{"compound": "rhombohedral Ga2O3", "space_group": "#148", "method": "BLYP", "remark": "doubtful: it includes the strain energy of another functional's geometry", "energy per atom referenced to the C2/m structure [meV atom⁻¹]": 109.5}
{"compound": "tetragonal Ti2BiNaO6", "space_group": "#99", "method": "MACE-MPA-0 (machine-learned potential)", "remark": "doubtful: it relaxed to a cell whose proportions differ from the given one's by over 8%", "energy per atom referenced to the C2/m structure [meV atom⁻¹]": -14.27}
{"compound": "rutile TiO2", "space_group": "P42/mnm", "method": "LDA", "remark": "doubtful: it includes the strain energy of another functional's geometry", "energy per atom referenced to the C2/m structure [meV atom⁻¹]": 3.16}
{"compound": "rhombohedral Al2O3", "space_group": "#160", "method": "WC", "remark": "doubtful: it includes the strain energy of another functional's geometry", "energy per atom referenced to the C2/m structure [meV atom⁻¹]": 71.04}
{"compound": "hexagonal Ti3NbO8", "space_group": "#186", "method": "rev-vdW-DF2", "remark": "doubtful: it includes the strain energy of another functional's geometry", "energy per atom referenced to the C2/m structure [meV atom⁻¹]": 86.48}
{"compound": "ZrTiN2", "space_group": "R-3m", "method": "r²SCAN", "remark": "doubtful: it includes the strain energy of another functional's geometry", "energy per atom referenced to the C2/m structure [meV atom⁻¹]": -1.34}
{"compound": "cubic BaBiO3", "space_group": "Fm-3m", "method": "LDA", "remark": "doubtful: it includes the strain energy of another functional's geometry", "energy per atom referenced to the C2/m structure [meV atom⁻¹]": 34.50}
{"compound": "monoclinic Nb2S5", "space_group": "#5", "method": "GGA-PBE", "energy per atom referenced to the C2/m structure [meV atom⁻¹]": -37.25}